According to LAK on r2SCAN geometries, an O atom (bonded to 4 In; 3.98 Å from the defect) at an O vacancy with one H 3.6 Å away (charge -1; as H on metal; the missing O was bonded to 3 In and 1 Ga; the metals nearest to the vacant site are Ga at 1.3 Å, In at 1.7 Å, In at 2.6 Å, In at 2.6 Å and In at 3.7 Å) in amorphous In-Ga oxide (In:Ga = 3:1) (remark: such values missed their lab check; a learned potential made the glass; metals trap two of the electrons, and in HSE06 such forms are almost never as stable as charge +1) has a ¹⁷O NMR quadrupolar coupling parameter C_Q of 1.53 MHz.
According to HSE06 on r2SCAN geometries, an O atom (bonded to 2 In and 2 Zn; 2.83 Å from the defect) at interstitial H (charge +1; as a hydroxyl; nearest metals Zn at 2.3 Å, Zn at 2.5 Å, In at 2.7 Å, In at 2.7 Å and In at 2.7 Å) in amorphous In-Zn oxide (In:Zn = 1:2) (remark: such values missed their lab check; a learned potential made the glass) has a ¹⁷O NMR quadrupolar coupling parameter C_Q of -4.18 MHz.
According to HSE06 on r2SCAN geometries, an O atom (bonded to 4 Zn; 2.59 Å from the defect) at an O vacancy (charge 0; the missing O was bonded to 4 Zn; nearest metals Zn at 1.3 Å, Zn at 1.7 Å, Zn at 1.8 Å, Zn at 2.9 Å and Zn at 3.5 Å) in amorphous gallium-zinc oxide (1:5 Ga:Zn) (remark: such values missed their lab check; a learned potential made the glass) has a ¹⁷O NMR quadrupolar coupling parameter C_Q of -1.96 MHz.
At the r²SCAN level, an O atom (neighbours Ga at 1.85 Å (which has 4 O), Ga at 1.87 Å (4 O), In at 2.28 Å (6 O); 2.49 Å from the defect) at an O vacancy (charge 0; the missing O was bonded to 2 Ga and 1 Zn; nearest metals Ga at 1.6 Å, Zn at 1.7 Å, Ga at 2.2 Å, Ga at 2.6 Å and In at 3.3 Å) in amorphous In-Ga-Zn oxide (In:Ga:Zn = 1:4:1) (remark: such values missed their lab check; a learned potential made the glass; the sign means little, as η is near 1) shows a ¹⁷O NMR quadrupolar coupling parameter C_Q of 3.83 MHz and an asymmetry parameter of the nuclear quadrupole interaction of 0.91.